{"compound": "hafnium oxide (HfO2)", "space_group": "Pca21", "system": "point defect Ta_Hf, N↑ − N↓ equivalent to 2 μB at q = -1 and 1 μB at q = -2", "method": "HISS", "remark": "one charge is never the lowest (negative U); this method missed its lab check", "transition level above valence band (-1/-2) [eV]": 6.33, "transition level below conduction band (-1/-2) [eV]": 0.64}